Computed values

With r2SCAN, we obtain for chromium iron germanide (CrFeGe) (space group P-62m) an atomic volume of 14 Å^3/atom.
With r2SCAN, we obtain for tantalum molybdenum nitride (TaMo2N3) (space group P3m1) a formation energy of -0.8 eV/atom.
Calculations on Ca2SnGe5Se8 (space group Cmmm) with r2SCAN+rVV10 yield an atomic volume of 24 Å^3/atom.
With r2SCAN+rVV10, we obtain for LaAlSiS5 (space group P21/c) a theoretical density of 3.16 g/cm^3, a ΔE vs. competing phases of 54 meV/atom and a cohesive energy of 4.97 eV/atom.
Calculations on Be7Ni8Cr14Sn2O40 (space group Pm) with r2SCAN yield a bulk modulus B of 190 GPa.
With r2SCAN, we obtain for Ir4B (space group Cmcm) a net magnetic moment μ of 0.0 Bohr magnetons per atom.
Calculations on In2Al (space group P-3) with r2SCAN yield an atomic volume of 23 Å^3/atom.
With r2SCAN+rVV10, we obtain for vanadium oxide (VO) (space group Pmmn) a formation energy of -2.3 eV/atom. When VO (face-centred cubic, Fm-3m) is measured, the formation enthalpy is -431.8 kJ/mol (298 K).
With r2SCAN+U+rVV10, we obtain for Cu3Si4O10(OH)2 (space group P-1) an atomic volume of 11 Å^3/atom.
With r2SCAN+rVV10, we obtain for C3H (space group R-3m) an atomic volume of 6 Å^3/atom.
With r2SCAN+rVV10, we obtain for CaMoO3 (space group P21/m) a formation energy of -2.6 eV/atom. In experiments on CaMoO3 (Pnma), the formation enthalpy is -299.4 kcal/mol, or -2.597 eV/atom (298 K).
With r2SCAN+U, we obtain for CoRuO2(BO3) (space group C2221) a max. atomic moment of 2.68 μ_B and a magnetisation μ_0M of 0.00 T.
With r2SCAN, we obtain for scandium indium nitride (Sc3InN4) (space group Amm2) a computed band gap of 0.0 eV.
Calculations on a (110)-oriented surface of CuMgCdInSe4 (space group Pc) with r2SCAN+rVV10 yield a γ_surf of 0.5 J/m².
Calculations on CaSc2Ni intermetallic (space group Cmcm) with r2SCAN yield a formation energy of -0.1 eV/atom.
Calculations on Mg2MnRuN4 (space group P21/m) with r2SCAN yield a max. atomic moment of 2.61 μ_B and an energy change from FM to the most stable non-FM ordering of -5 meV per magnetic atom.